Computed values

ordered AgI0.5Br0.5 (P4/mmm, No. 123) was studied in GGA-PBE (remark: doubtful), where its density of states within about 0.2 eV of the Fermi level equals 0.050 states/eV per atom.
Within GGA-PBEsol, a nanosheet of ordered In0.5Ga0.5Se (uniaxial strain ε_xx = +3.2%, x ∥ shortest lattice vector) is found to have a transverse strain in the plane of -0.873 %.
Within PBE+D3(BJ), Te (C2/m) is found to have a shortest distance from Te to another atom of 3.122 Å.
Pb2SO5 (C2/m, No. 12) ((001) plane strained biaxially by +2%) was studied in HSE06@PBE, where its computed band gap equals 4.30 eV.
Within GGA-PBE, Ba3Cd2As4 (C2/m, No. 12) (+1% biaxial (100) strain at constant perpendicular cell length) is found to have a mean distance to the nearest neighbour of 2.938 Å, a shortest distance from Ba to its first shell of neighbours of 3.304 Å and a longest distance from Ba to its first shell of neighbours of 4.095 Å.
Within EAM (force field), TiNi15Al4 (P4/mmm) is found to have a volume of 12.1 Å³/atom.
Rb2Cu2SeTe (P4mm, No. 99) was studied in r²SCAN, where its mean electron mass equals 0.16 m_e.
Within GFN1-xTB (tight binding), ordered W0.5Mo0.5Se2 (P-6m2, No. 187) ((0001) plane strained biaxially by +2%) (remark: doubtful: it relaxed to a cell whose proportions differ from the given one's by over 8%) is found to have a volume of 20.0 Å³/atom.
ordered Si0.5Ge2.5N4 (Pm, No. 6) was studied in HSE, where its computed smallest direct gap equals 3.812 eV.
strontium cerate (P3m1, No. 156) ((0001) plane strained biaxially by +2.4%) was studied in GGA-PBE, where its lattice constant a equals 3.954 Å, its lattice constant c equals 5.927 Å, its density equals 5.705 g/cm³, its mean distance to the nearest neighbour equals 2.321 Å, its shortest distance from Sr to its first shell of neighbours equals 2.445 Å and its longest distance from Sr to its first shell of neighbours equals 2.843 Å. Measurements on unstrained SrCeO3 (orthorhombic perovskite, Pnma) find a density of 5.81 g/cm³ (298 K, theoretical density from lattice parameters, X-ray diffraction).
MgCd2TeO6 (Fm-3m, No. 225) was studied in r²SCAN, where its volume equals 11.7 Å³/atom.
W4AlS8 (F-43m, No. 216) was studied in PET-OMat-S (machine-learned potential), where its shear modulus (Hill average) equals 40.73 GPa, its Young's modulus (Hill average) equals 106.4 GPa, its elastic constant C11 equals 138.2 GPa, its elastic constant C12 equals 68.42 GPa, its elastic constant C44 equals 45.16 GPa and its Poisson's ratio (Hill average) equals 0.306.